Computed values

With HISS, we obtain for a (001)-cut slab of AlCuV (about 8 Å thick) (remark: doubtful) a workfunction of 4.5 eV.
Calculations on the (100) surface of IrCu8 (space group I4/mmm) (7.6 Å film) with DFT (r2SCAN) yield a workfunction of 4.4 eV.
Calculations on a (10-10) slab of In2PdLa3Mg3 (space group P-62m, #189) (6.6 Å film) with r²SCAN+SOC yield a workfunction of 2.7 eV.
With r²SCAN+rVV10, we obtain for the (11-20) surface of V2Mn3CoSi2 (space group R3m) (9.9 Å film) (remark: doubtful) a workfunction of 4.9 eV.